Computed values

| formula | space group | system | method | result |
|---|---|---|---|---|
| YBi2Cu2O4Se2 (101) surface | I4/mmm | top layer O, then Bi | r²SCAN | O surface-atom displacement along the outward normal, referenced to the slab center -0.04 Å |
| Ce2N2Se (0001) surface | P-3m1 | top layer half a layer of Se, then Ce | r²SCAN | Se surface-atom displacement along the outward normal, referenced to the slab center -0.21 Å |